Calculated properties

With DFT (PBEsol), we obtain for anatase TiO2 with 2 In for Ti and 1 O vacancy in 24 formula units (lowest arrangement found, stress-free, space group Pmm2, the ideal anatase cell's axes a ≤ b) (remark: the same calculation in PBEsol on the r2SCAN+rVV10 structure missed its lab check) an electronic dielectric constant along a of 6.52, a b-axis optical permittivity of 6.19 and a clamped-ion dielectric constant in the c direction of 5.95.
Calculations on perovskite CaTiO$_{3}$:Zr (3 Zr_Ti per 8 f.u.) (SG P1, 1 SQS cell, unstressed, pc axes a ≤ b ≤ c) with DFT (LDA) (remark: the same calculation in PBEsol on the r2SCAN+rVV10 structure missed its lab check) yield an electronic dielectric constant along a of 5.48, a b-axis optical permittivity of 5.52 and a clamped-ion dielectric constant in the c direction of 5.49.
Calculations on anatase TiO2 with 1 Ba for Ti and 2 Ta for Ti in 8 formula units (lowest arrangement found, stress-free, space group P2, the ideal anatase cell's axes a ≤ b) with DFT (PBEsol) (remark: the same calculation in PBEsol on the r2SCAN+rVV10 structure missed its lab check) yield an electronic dielectric constant along a of 5.45, a b-axis optical permittivity of 5.45 and a clamped-ion dielectric constant in the c direction of 5.04.
With DFT (PBEsol), we obtain for the Ba$_{3}$Zr$_{2}$O$_{7}$ member of the Ruddlesden-Popper homologous series ((001) film at -2% biaxial strain, space group Ccce, the ideal Ruddlesden-Popper cell's axes a ≤ b) (remark: the same calculation in PBEsol on the r2SCAN+rVV10 structure missed its lab check) an electronic dielectric constant along a of 4.69, a b-axis optical permittivity of 4.69 and a clamped-ion dielectric constant in the c direction of 4.73.
With PBEsol on r2SCAN+rVV10 geometries, we obtain for perovskite SrTiO3 with 2 La for Sr and 1 Sr vacancy in 8 formula units (lowest arrangement found, stress-free, space group P-4m2, pseudocubic axes a ≤ b ≤ c) (remark: this method missed its lab check) an electronic dielectric constant along a of 6.34, a b-axis optical permittivity of 6.34 and a clamped-ion dielectric constant in the c direction of 6.39.
Calculations on r-TiO$_{2}$ (rutile phase) ((101) film at +2% biaxial strain, space group P1, the ideal rutile cell's axes) with PBEsol on r2SCAN+rVV10 geometries (remark: this method missed its lab check; its symmetry isn't settled) yield an electronic dielectric constant along a of 6.94, a b-axis optical permittivity of 7.00 and a clamped-ion dielectric constant in the c direction of 8.70.
Calculations on perovskite SrTiO3 with 1 La for Sr and 1 Al for Ti in 4 formula units (lowest arrangement found, (001) film at +3% biaxial strain, space group P1, pseudocubic axes a ≤ b) with PBEsol on r2SCAN+rVV10 geometries (remark: this method missed its lab check; for one orientation of the dopants) yield an electronic dielectric constant along a of 5.49, a b-axis optical permittivity of 5.47 and a clamped-ion dielectric constant in the c direction of 5.66.
Calculations on perovskite-type SrTiO$_{3}$ incorporating 1 Y on the Ti sublattice and 1 H in the interstices per 8 formula units (minimum-energy configuration among those sampled, fully optimized, P1 symmetry, a ≤ b ≤ c in pseudocubic notation) with PBEsol on r2SCAN+rVV10 geometries (remark: this method missed its lab check) yield an electronic dielectric constant along a of 5.53, a b-axis optical permittivity of 5.31 and a clamped-ion dielectric constant in the c direction of 5.21.
With PBEsol on r2SCAN+rVV10 geometries, we obtain for the Sr$_{3}$Ti$_{2}$O$_{7}$ member of the Ruddlesden-Popper homologous series ((001) film at -2% biaxial strain, space group Ccce, the ideal Ruddlesden-Popper cell's axes a ≤ b) (remark: this method missed its lab check) an electronic dielectric constant along a of 5.60, a b-axis optical permittivity of 5.60 and a clamped-ion dielectric constant in the c direction of 5.20.
With DFT (PBEsol), we obtain for Mg-doped rutile TiO$_{2}$ with 1 Mg replacing Ti and 2 interstitial H per 8 formula units (most stable configuration found, cell and ions fully relaxed, Cm symmetry, ideal rutile axes (a ≤ b)) (remark: the same calculation in PBEsol on the r2SCAN+rVV10 structure missed its lab check) an electronic dielectric constant along a of 5.97, a b-axis optical permittivity of 6.04 and a clamped-ion dielectric constant in the c direction of 7.07.
With DFT (PBEsol), we obtain for Pb-substituted Ruddlesden-Popper Sr$_{2}$TiO$_{4}$ (4 Pb on Sr sites per 4 f.u.) (lowest arrangement found, stress-free, space group P21/m, the ideal Ruddlesden-Popper cell's axes a ≤ b) (remark: the same calculation in PBEsol on the r2SCAN+rVV10 structure missed its lab check) an electronic dielectric constant along a of 6.45, a b-axis optical permittivity of 5.92 and a clamped-ion dielectric constant in the c direction of 5.78.
With DFT (PBEsol), we obtain for anatase TiO2 with 1 Sn for Ti in 16 formula units (stress-free, space group P-4m2, the ideal anatase cell's axes a ≤ b) (remark: the same calculation in PBEsol on the r2SCAN+rVV10 structure missed its lab check) an electronic dielectric constant along a of 6.59, a b-axis optical permittivity of 6.59 and a clamped-ion dielectric constant in the c direction of 6.10.